Computed values

| Compound | Space group | Case | Functional | Result |
|---|---|---|---|---|
| Ta4FeRh intermetallic | - | (101)-cut slab, about 8 Å thick | DFT (PBEsol) | WF 4.41 eV |
| S5 Se3 Sn3 Zr1 | #156 | N substitutional on S (N(S)) (site 3 of 5), 1 in 15 | SevenNet-0+D3(BJ) (machine-learned potential) | ΔE_sub 1.52 eV |
| Ba1 La1 O8 Ru1 Sr2 Zn1 | #38 | - | HSE06 hybrid DFT | calculated bandgap 2.55 eV |
| MgYCuP2 (magnesium yttrium copper phosphide) | #156 | - | DFT (PBEsol) | formation energy per atom -0.94 eV/atom |